DFT results

| Compound | Space group | Functional | Remark | Bulk over shear modulus | Longitudinal sound speed [km/s] | Transverse sound speed [km/s] | Mean sound speed [km/s] | Debye temperature [K] | Minimum lattice thermal conductivity [W/(m K)] |
|---|---|---|---|---|---|---|---|---|---|
| CrAsSe | P213, cubic | r2SCAN | - | 1.47 | 5.35 | 3.20 | 3.54 | 394 | 0.91 |
| Y8PtGa2 | C2/m | r2SCAN | metallic, and in good metals electrons carry most of the heat | 2.20 | 3.97 | 2.11 | 2.36 | 234 | 0.50 |
| MgRuGe4 | I4/mcm, tetragonal | r2SCAN | metallic, and in good metals electrons carry most of the heat | 1.24 | 5.33 | 3.32 | 3.66 | 425 | 1.0 |
| Sc3MnPt4 | P4/mmm, tetragonal | r2SCAN | metallic, and in good metals electrons carry most of the heat | 3.82 | 4.19 | 1.85 | 2.09 | 241 | 0.66 |
| Ca2GeS3 | Immm, orthorhombic | r2SCAN | - | 1.55 | 6.16 | 3.63 | 4.02 | 426 | 0.94 |
| ordered SrSe0.2S0.8 | C2/m, monoclinic | r2SCAN+rVV10 | - | 1.51 | 5.07 | 3.01 | 3.33 | 328 | 0.67 |
| TaRh2Cu | Fm-3m, cubic | r2SCAN | metallic, and in good metals electrons carry most of the heat | 3.94 | 5.01 | 2.18 | 2.46 | 303 | 0.89 |
| C28H24CoN4O10 | P-1, triclinic | r2SCAN+rVV10 | - | 2.22 | 4.46 | 2.37 | 2.64 | 376 | 1.2 |